DD-RSH-CAM predicts that the point defect N_i in GeAsSe (space group Pnna) has a d_min(N–As), q = +1 of 1.85 Å, a d_min(N–As), q = 0 of 1.83 Å and a d_min(N–Ge), q = -1 of 1.85 Å.